Computed values

We ran HSE06 on r2SCAN geometries on a Zn atom (bonded to 4 O; 3.56 Å from the defect) at an O vacancy (charge +2; the missing O was bonded to 2 Ga and 2 Zn; nearest metals Zn at 2.4 Å, Ga at 2.4 Å, Zn at 2.5 Å, Ga at 3.0 Å and Zn at 3.1 Å) in amorphous multicomponent oxide with In, Ga and Zn cations in a mole ratio of 1:3:6 (remark: such values missed their lab check; a learned potential made the glass; the sign means little, as η is near 1) and found that its quadrupole coupling C_Q of ⁶⁷Zn is 21.2 MHz.
When a Zn atom (bonded to 3 O at 1.84 to 1.91 Å) in InGaZnO4 (amorphous, low density, 4.75 g/cm³) (defect-free, quenched sample 3) is calculated with r2SCAN (remark: such values missed their lab check; a learned potential made the glass), the quadrupole coupling C_Q of ⁶⁷Zn is 51.6 MHz and the field-gradient asymmetry η is 0.40.
We ran LAK on r2SCAN geometries on a Zn atom (bonded to 3 O and 1 H; to 4 O without the defect; 1.71 Å from the defect) at an O vacancy holding two H (charge +2; as one H on metal and a hydroxyl; the missing O was bonded to 1 Ga and 3 Zn; nearest metals Zn at 1.8 Å, Zn at 1.9 Å, Zn at 2.1 Å, Ga at 2.4 Å and In at 3.4 Å) in amorphous multicomponent oxide with In, Ga and Zn cations in a mole ratio of 1:2:1 (remark: such values missed their lab check; a learned potential made the glass) and found that its quadrupole coupling C_Q of ⁶⁷Zn is 26.9 MHz.
When a Zn atom (bonded to 4 O; 2.56 Å from the defect) at an O vacancy (charge +2; the missing O was bonded to 2 In and 2 Zn; nearest metals In at 2.5 Å, Zn at 2.6 Å, Zn at 2.6 Å, Zn at 2.6 Å and In at 2.7 Å) in amorphous multicomponent oxide with In, Ga and Zn cations in a mole ratio of 5:1:6 is calculated with LAK on r2SCAN geometries (remark: such values missed their lab check; a learned potential made the glass), the quadrupole coupling C_Q of ⁶⁷Zn is 13.9 MHz.